Simulation summary

Q: What does optB88-vdW give for Hf$_2$TiSiC$_4$(11$\bar{2}$0) surface [P3m1, no. 156] (6.8 Å thick film)?
A: The E$_{vac}$ − E$_{CBM}$ is 2.8 eV.

Task: estimate the WC result for the (10-10) surface of NaSrBi [P-62m] (14.4 Å film).
Answer: E$_{vac}$ − E$_{CBM}$ 2.0 eV